Simulation summary

At the r2SCAN+rVV10 level, InAl5P3Sb3 (space group P3m1) shows a theoretical highest occupied to lowest unoccupied eigenvalue gap of 0.116 eV.

At the SCAN+rVV10 level, Au5Ta (110) (space group C2/m) (film 11.1 angstroms in thickness) shows an E_vac − E_F of 5.2 eV.

At the PBEsol level, Pt5Ru3 (space group P4/mmm) shows a volume per atom of 14 Å3/atom.

At the PBEsol level, an Ir-for-Co substitution (next to 2 B) in B6Co21Ga2 (space group Fm-3m) (sublattice concentration 1/21) shows a DOS within ~0.4 eV of E_F of 1.182 states/eV per atom, a spin polarisation in the vicinity of the Fermi level of -34.49 % and a largest local spin magnetic moment μ_spin of 1.458 μB.

At the r²SCAN level, AuTa4 (001) (space group Fmmm) (film 11.3 angstroms in thickness) shows an average nearest-neighbor distance of 2.786 Å, a separation of the film's two opposite outermost atomic planes of 8.873 Å and a shortest interatomic distance d_min of 2.771 Å.

At the r²SCAN level, a Ga-for-Al substitution (7-fold site) in Al3Pd4Y (space group R-3m) (sublattice concentration 1/12) shows an a-axis lattice constant of 4.282 Å, a c lattice constant of 25.20 Å, an average distance from the impurity site to the 7 nearest atoms of 2.663 Å and a change in average atomic volume of -0.002 %.

According to r²SCAN, ScNi2Ga (space group Fm-3m) has a DOS within ~0.4 eV of E_F of 0.634 states/eV per atom.

According to r²SCAN, a slab cut parallel to the (110) plane of Au8Sb (thickness ~13 Å, Ag replacing the outermost Au atoms) has an E_vac − E_F of 4.3 eV.